Calculated properties

We ran optB88-vdW on Pt2Ge3Se5 (R-3m) (remark: doubtful) and found that its D(E) averaged from about 0.2 eV below to about 0.2 eV above EF is 0.455 states/eV per atom.
When CrMoSi3C5 (R3m) is calculated with SCAN+rVV10, the D(E) averaged from about 0.2 eV below to about 0.2 eV above EF is 0.124 states/eV per atom, the spin polarisation near the Fermi level is 10.41 % and the largest on-site spin moment is 2.176 μ_B.
We ran WC on BaYBi intermetallic (I4/mmm, No. 139) and found that its D(E) averaged from about 0.2 eV below to about 0.2 eV above EF is 1.351 states/eV per atom.
We ran PBEsol+D3(BJ) on aluminium (Al) ([001]–[110] shear strain: +1.12%) and found that its D(E) averaged from about 0.2 eV below to about 0.2 eV above EF is 0.374 states/eV per atom, its mean Fermi speed is 14.77 10⁵ m/s, its E_strain is 0.456 meV/atom and its τ is 0.614 GPa.
When lanthanum aluminum oxide (La2AlO2) (I4/mmm, No. 139) is calculated with HSE, the D(E) averaged from about 0.2 eV below to about 0.2 eV above EF is 0.692 states/eV per atom.
We ran LDA+SOC on Re2SSeTe2 (P3m1, No. 156) and found that its D(E) averaged from about 0.2 eV below to about 0.2 eV above EF is 0.861 states/eV per atom.
We ran HSE on Lu2MnIr4As3 (P-4m2) (remark: not the ground state) and found that its D(E) averaged from about 0.2 eV below to about 0.2 eV above EF is 0.316 states/eV per atom, its spin polarisation near the Fermi level is -28.23 % and its largest on-site spin moment is 3.724 μ_B.
We ran r²SCAN on cesium magnesium lead phosphide (Cs2MgPbP2) (P-4m2, No. 115) and found that its D(E) averaged from about 0.2 eV below to about 0.2 eV above EF is 0.193 states/eV per atom.
When Lu2ZnNi2 intermetallic (Immm, No. 71) (-4.5% uniaxial deformation along [100], cell otherwise fixed) is calculated with GGA-PBEsol, the D(E) averaged from about 0.2 eV below to about 0.2 eV above EF is 0.662 states/eV per atom, the E_strain is 20.39 meV/atom and the uniaxial stress (tension positive) is -8.813 GPa.
We ran r²SCAN on BaSn intermetallic (Cmcm, No. 63) (remark: doubtful) and found that its D(E) averaged from about 0.2 eV below to about 0.2 eV above EF is 0.359 states/eV per atom.
When iron cobalt platinum nitride (FeCo2PtN) (P4/mmm, No. 123) ((001) in-plane biaxial strain of +1%) is calculated with DFT-LDA, the D(E) averaged from about 0.2 eV below to about 0.2 eV above EF is 1.014 states/eV per atom, the spin polarisation near the Fermi level is -45.61 %, the largest on-site spin moment is 2.331 μ_B, the E_strain is 3.539 meV/atom and the mean biaxial stress (tension positive) is 5.207 GPa.
We ran r²SCAN on niobium cobalt silicide (NbCo3Si5) (I-4m2, No. 119) and found that its D(E) averaged from about 0.2 eV below to about 0.2 eV above EF is 0.303 states/eV per atom, its Voigt–Reuss–Hill shear modulus is 89.39 GPa, its E_Hill is 232.3 GPa, its C11 is 327.2 GPa, its C12 is 110.7 GPa and its C13 is 141.4 GPa.
We ran HSE on B2 PdAl (Pm-3m) and found that its D(E) averaged from about 0.2 eV below to about 0.2 eV above EF is 0.256 states/eV per atom, its mean Fermi speed is 11.98 10⁵ m/s, its Voigt–Reuss–Hill shear modulus is 58.90 GPa, its E_Hill is 158.0 GPa, its C11 is 211.6 GPa and its C12 is 143.6 GPa.
We ran r²SCAN on TiNi6Ga (P4/mmm) (+3.6% shear strain between [100] and [001]) and found that its D(E) averaged from about 0.2 eV below to about 0.2 eV above EF is 0.759 states/eV per atom, its E_strain is 6.285 meV/atom and its τ is 4.993 GPa.
We ran OFR2 on tantalum selenide (Ta2Se3) (P21/m, No. 11) (uniaxially strained by +0.5% along [100]) and found that its D(E) averaged from about 0.2 eV below to about 0.2 eV above EF is 0.425 states/eV per atom.
When Sr6Al2O (Fm-3m) (on the lattice of Sr6In2O) is calculated with GGA-PBEsol, the D(E) averaged from about 0.2 eV below to about 0.2 eV above EF is 1.246 states/eV per atom.